Simulation summary

## Sc35FeSb18P18 in P3m1
DFT (PBEsol) results
density: 4.84 g/cm³
energy above competing phases: 41 meV/atom
states at Fermi level: 0.47 per eV per atom

## diamond-cubic Ge in Fd-3m
r2SCAN+rVV10 results
density: 5.34 g/cm³
energy above competing phases: -1 meV/atom
cohesive energy: 4.06 eV/atom
lab value: density = 5.323 g/cm³ (diamond cubic, 293 K), cohesive energy = 377 kJ/mol

## Cu₂Sn in P4/nmm, #129
r2SCAN+rVV10 results
density: 8.80 g/cm³
energy above competing phases: 28 meV/atom
cohesive energy: 3.89 eV/atom
states at Fermi level: 0.31 per eV per atom

## Li₅Cu₇ in C2/m, #12
DFT (r2SCAN) results
density: 5.46 g/cm³
energy above competing phases: 62 meV/atom
cohesive energy: 2.90 eV/atom
states at Fermi level: 0.30 per eV per atom

## Ir₃Ge₇ in Im3̄m, #229
DFT (r2SCAN) results
density: 10.93 g/cm³
energy above competing phases: 10 meV/atom
cohesive energy: 5.08 eV/atom
states at Fermi level: 0.07 per eV per atom

## PbMg7Ge8O24 in R3, no spin
r2SCAN+U results
density: 5.49 g/cm³

## Ce₂(CN₂)NCl in Cmmm, #65
DFT (r2SCAN) results
density: 5.01 g/cm³
energy above competing phases: -10 meV/atom
cohesive energy: 6.01 eV/atom

## ReBe₁₆Sn₁₅As₃₂ in P4̄, #81
DFT (r2SCAN) results
density: 5.30 g/cm³
energy above competing phases: 38 meV/atom
cohesive energy: 3.48 eV/atom

## In₂AlN₃ in Cmc2₁, #36
DFT (r2SCAN) results
density: 6.09 g/cm³
energy above competing phases: 12 meV/atom
cohesive energy: 4.39 eV/atom

## Ga₂AlN₃ in Cmc2₁, #36
r2SCAN+rVV10 results
density: 5.24 g/cm³
energy above competing phases: 1 meV/atom
cohesive energy: 5.05 eV/atom

## Sr(SCN)2 in C2/c
DFT (r2SCAN) results
density: 2.52 g/cm³
energy above competing phases: 144 meV/atom
cohesive energy: 5.21 eV/atom

## Bi₁₂In₃TiO₂₈ in P1, #1
DFT (r2SCAN) results
density: 8.68 g/cm³
energy above competing phases: 46 meV/atom
cohesive energy: 4.10 eV/atom

## BaIn₂Sb₄ in Pnma, #62
r2SCAN+rVV10 results
density: 6.22 g/cm³
energy above competing phases: 1 meV/atom
cohesive energy: 3.17 eV/atom
lab value: density = 6.327 g/cm³ (orthorhombic, calculated from lattice parameters)

## Ca8La8Mn7Fe8SiO48 in P1
r2SCAN+U results
density: 5.65 g/cm³
energy above competing phases: 14 meV/atom

## Ti₄ZnAl₁₁ in P4/mmm, #123
DFT (r2SCAN) results
density: 3.74 g/cm³
energy above competing phases: 22 meV/atom
cohesive energy: 4.15 eV/atom
states at Fermi level: 0.44 per eV per atom

## calcite-type aluminum orthoborate in R3̄c, #167
r2SCAN+rVV10 results
density: 3.62 g/cm³
energy above competing phases: -21 meV/atom
cohesive energy: 6.73 eV/atom

## Tl₂BeCl₄ in P2₁/m, #11
r2SCAN+rVV10 results
density: 5.13 g/cm³
energy above competing phases: -9 meV/atom
cohesive energy: 3.45 eV/atom

## YIrCu in Pnma
r2SCAN+rVV10 results
density: 10.68 g/cm³
energy above competing phases: 98 meV/atom
cohesive energy: 5.85 eV/atom
states at Fermi level: 0.48 per eV per atom

## UFe3B2 in P6/mmm
DFT (r2SCAN) results
density: 10.86 g/cm³
energy above competing phases: 60 meV/atom
cohesive energy: 5.55 eV/atom
states at Fermi level: 0.63 per eV per atom

## ordered Mg₀.₈Zn₀.₂O in C2/m, #12
DFT (r2SCAN) results
density: 4.30 g/cm³
energy above competing phases: 18 meV/atom
cohesive energy: 4.94 eV/atom

## SrAl4 in I4/mmm
r2SCAN+rVV10 results
density: 2.94 g/cm³
cohesive energy: 3.65 eV/atom
states at Fermi level: 0.249 per eV per atom
lab value: density = 2.948 g/cm³ (X-ray density)

## CeThCN in R3m, #160
DFT (r2SCAN) results
density: 9.22 g/cm³
energy above competing phases: 32 meV/atom
cohesive energy: 6.61 eV/atom
states at Fermi level: 0.57 per eV per atom

## La₇Ga₁₆OsO₃₆ in Cm, #8
DFT (r2SCAN) results
density: 6.21 g/cm³
energy above competing phases: 91 meV/atom
cohesive energy: 5.52 eV/atom

## Mg₅Tc₂ in I4/mmm, #139
DFT (r2SCAN) results
density: 3.95 g/cm³
energy above competing phases: 30 meV/atom
cohesive energy: 3.00 eV/atom
states at Fermi level: 0.38 per eV per atom

## GeSbTe2Se in Cmc21
r2SCAN+rVV10 results
density: 6.02 g/cm³
energy above competing phases: 61 meV/atom
cohesive energy: 3.02 eV/atom
states at Fermi level: 0.24 per eV per atom

## Ag5Pb2O6 in P-31m
DFT (r2SCAN) results
density: 8.78 g/cm³
energy above competing phases: -10 meV/atom
cohesive energy: 3.40 eV/atom
states at Fermi level: 0.10 per eV per atom

## Cu₂Ga₂SeS₃ in C2, #5
DFT (r2SCAN) results
density: 4.74 g/cm³
energy above competing phases: 5 meV/atom
cohesive energy: 3.78 eV/atom

## Sr6HfO8 in Fm-3m
DFT (r2SCAN) results
density: 5.31 g/cm³
energy above competing phases: 24 meV/atom
cohesive energy: 5.83 eV/atom

## Sr₃Cu₄Ge₄ in Immm, #71
r2SCAN+rVV10 results
density: 5.93 g/cm³
cohesive energy: 3.95 eV/atom
states at Fermi level: 0.402 per eV per atom

## nickel dioxide in Pa3̄, #205
DFT (r2SCAN) results
density: 5.62 g/cm³
cohesive energy: 4.18 eV/atom

## CsCl-type RhIn
DFT (r2SCAN) results
density: 10.97 g/cm³
energy above competing phases: -46 meV/atom
cohesive energy: 4.42 eV/atom
states at Fermi level: 0.65 per eV per atom

## Ba₂CoO₄ in P2₁/c, #14
DFT (r2SCAN) results
density: 5.57 g/cm³
energy above competing phases: -12 meV/atom
cohesive energy: 5.17 eV/atom